amorphous SiO₂ with 4.1 OH groups/nm², surface O atom (bonded to Si, and to C of the adsorbate; 2.2 Å below the adsorbate-free surface's top heavy atom) beside reacted benzaldehyde (inserted into a surface Si-O bond), θ = 0.69 nm⁻²; r2SCAN+rVV10 (remark: one small patch, and a learned potential made the glass; the surface is metastable, as it has a lower form; other products may be lower); O–Si bond length: 1.63 Å; d(O–C_ads): 1.40 Å
reduced-density amorphous InGaZnO₄ (ρ = 5.53 g cm⁻³), In atom (bonded to 5 O at 2.09 to 2.20 Å), quenched structure 7, no defects; LAK on r2SCAN geometries (remark: such values missed their lab check, which had only other elements; a learned potential made the glass); C_Q(¹¹⁵In): 289 MHz